[rev-vdW-DF2 with spin-orbit coupling] polar AbA BcB configuration of parallel bilayer MoS2, under a vertical pressure of 8 GPa, sites lettered from the bottom, anions in capitals (remark: not checked against measurements): E_VB(K) − E_(VB−1)(K) = 146 meV, ΔV (electrostatic potential averaged over atomic sites, top layer − bottom layer) = -139.7 mV